Simulation summary

Q: What does PW6B95-D3(BJ)//ωB97X-D3(BJ) give for the gas-phase reaction HfI4 + SiCl(OSiH3)3 → HfClI3 + SiI(OSiH3)3 (second reactant: a molecular model of a chloride; surface modeled: silica) (remark: not checked against measurements)?
A: The enthalpy change of the reaction at 298 K is 6.4 kJ mol⁻¹.

Q: What does r2SCAN with a full core hole give for an O atom (neighbours Zn at 1.94 Å (which has 4 O), Zn at 1.96 Å (3 O), Zn at 2.16 Å (5 O), In at 2.27 Å (6 O); 2.52 Å from the defect) at an O vacancy (charge +2; the missing O was bonded to 1 In and 3 Zn; nearest metals Zn at 2.1 Å, In at 2.2 Å, Zn at 2.3 Å, Zn at 2.4 Å and In at 3.4 Å) in amorphous indium-zinc oxide (1:3 In:Zn) (1 eV broadening, energy scale calibrated to ZnO's measured peak) (remark: not checked against measurements; a learned potential made the glass; includes a lasting rearrangement of the glass)?
A: The O K-edge absorption cross section at the 1st of 4 peaks is 1.15 Mb, the O K-edge XAS peak cross-section (peak 2 of 4) is 0.77 Mb, the O K-edge XANES peak cross-section (peak 3 of 4) is 0.71 Mb and the cross section at the 4th of 4 maxima in the O K-edge XANES is 0.42 Mb.

Task: estimate the ωB97M-V//ωB97X-D3(BJ) result for gaseous SiHCl3 (name: trichlorosilane (TCS)) (remark: not checked against measurements).
Answer: anion vertical detachment energy 2.61 eV

Q: What does r2SCAN+rVV10 give for zinc blende Ga0.75Sc0.25N doped with 16.7% B on the cation sites (stress-free, one quasi-random Ga28Sc12B8N48 cell)?
A: The mean Bader charge on Ga atoms is 1.61 e, the mean Bader charge on Sc atoms is 1.87 e, the mean Bader charge on B atoms is 2.24 e and the mean Bader charge on N atoms is -1.78 e.

Q: What does scalar-relativistic r2SCAN give for a pair of neutral Ne and Ag atoms in vacuum (lowest electronic state found, relative to the separate atoms) (remark: not checked against measurements)?
A: The pair potential V(r) at r = 0.2 Å is 8722.5 eV, the pair potential V(r) at r = 0.25 Å is 5366.3 eV, the pair potential V(r) at r = 0.3 Å is 3507.6 eV, the pair potential V(r) at r = 0.35 Å is 2423.8 eV, the pair potential V(r) at r = 0.4 Å is 1744.9 eV and the pair potential V(r) at r = 0.45 Å is 1272.5 eV.

Q: What does rev-vdW-DF2//r2SCAN+rVV10 give for AlMe3 adsorbed on bare anatase TiO2(001) (coverage 0.78 per nm², intact) (remark: not checked against measurements; the real surface's reconstruction is left out; counts from the monomer, though the vapour can be largely dimers; at best metastable, as a reacted form is lower in r2SCAN+rVV10; a bond of the surface opens)?
A: The adsorbate binding energy E_b (more negative = stronger binding) is -2.12 eV.

Q: What does PBEsol give for an As interstitial (As(i)) in baddeleyite-type hafnium oxide (in the lowest form on its migration path) (remark: not checked against measurements)?
A: The relaxation volume in charge state +3 with the Fermi level at the valence band maximum is 15.7 Å³ and the relaxation volume for q = +3, E_F at the CBM is 20.2 Å³.

Task: estimate the B2GP-PLYP-D3(BJ)//ωB97X-D3(BJ) result for the gas-phase dissociative ionization e⁻ + BMe(NH2)2 → BMe(NH2)⁺ + NH2 + 2 e⁻ (remark: not checked against measurements).
Answer: thermochemical threshold at 0 K 11.44 eV

Q: What does r2SCAN+rVV10 give for 3-atom Ru cluster on α-SiO2(101) (cristobalite) with a surface F density of 4.9 nm⁻² (remark: this method missed its lab check; reactions weren't searched for, so a lower one may exist)?
A: The energy of the surface-bond-breaking configuration relative to the lowest-energy intact configuration is -0.48 eV.

Task: estimate the LC-ωPBE-D3(BJ)/SMD//B3LYP-D4 result for Ga–As bond oxidation in Ga(OH)2(H2O)-AsH2 (GaAs cluster model) by aqueous H2O2 (4 further explicit waters, etchant at 1 mol/L, multistep oxidation) (remark: this method missed its lab check; includes the metal's uptake of water; the metal may hold too few waters).
Answer: Gibbs free energy change from the separated reactants to the product complex at 25 °C -321.6 kJ mol⁻¹

Q: What does ωB97M(2)//PBE0-D3(BJ) give for the gas-phase reaction MoCp(CO)2(NO) → Mo(CO)2(NO) + Cp (remark: not checked against measurements; far from the other functionals)?
A: The BDE at 298 K is 539.2 kJ mol⁻¹.

Task: estimate the r2SCAN with a full core hole result for an O atom (neighbours In at 2.06 Å (which has 5 O), In at 2.26 Å (6 O), In at 2.33 Å (6 O), In at 2.37 Å (6 O)) in In2O3 in the amorphous phase (defect-free, quenched sample 3, 1 eV broadening, energy scale calibrated to ZnO's measured peak) (remark: such values missed their lab check; a learned potential made the glass).
Answer: rising-edge energy at 0.25 Mb in the O K-edge absorption spectrum 531.36 eV, centroid energy of the O K-edge absorption spectrum between 528 and 548 eV 538.03 eV, oxygen K-edge absorption peak energy (1st of 3 peaks) 533.2 eV, photon energy of O K-edge absorption peak 2 of 3 537.6 eV and E_peak (O K-edge absorption, peak 3 of 3) 545.1 eV

Q: What does RPBE//rev-vdW-DF2 give for adsorbed Al(C2H5)2F on Al/Co-terminated CoAl(110) (remark: the same calculation in rev-vdW-DF2 missed its lab check; some starts fell apart, so it may be short-lived)?
A: The adsorption energy ΔE_ads (exothermic negative) is -0.54 eV and the ΔE_form (ref. Al(s), CH4(g), HF(g), H2(g)) is 1.40 eV.

Q: What does optB88-vdW//rev-vdW-DF2 give for SiOH adsorbed on the Ru(10-11) surface (remark: the same calculation in rev-vdW-DF2 missed its lab check)?
A: The ΔE_f (vs. H2O(g), SiH4(g), H2(g)) is -3.16 eV.

Q: What does r2SCAN give for the V_Si–H complex in titanium monosilicide (TiSi) (Pnma) (remark: not checked against measurements)?
A: The common logarithm of the vacancy content per matrix atom that puts half of the H in H–vacancy complexes at 100 °C is -16.0, the common logarithm of the vacancy content per matrix atom that puts half of the H in H–vacancy complexes at 400 °C is -9.0 and the common logarithm of the vacancy content per matrix atom that puts half of the H in H–vacancy complexes at 800 °C is -5.8.

Task: estimate the r2SCAN result for Pt segregated to the coincidence interface between Cu(111) and Ru(0001) (substituting on the most compressed Cu site, one solute atom per 0.72 nm², matched at 13:12 surface cells, rotated by 16.1°, Ru strained by -2.7% and -2.7%) (remark: not checked against measurements; an idealized interface, with no sites tried inside the Ru).
Answer: impurity segregation energy with respect to the substitutional position in bulk Cu (negative = attractive) 0.10 eV